Simulation summary

Zr₃BN (space group Cmcm) by r2SCAN meta-GGA → formation energy -1.1 eV per atom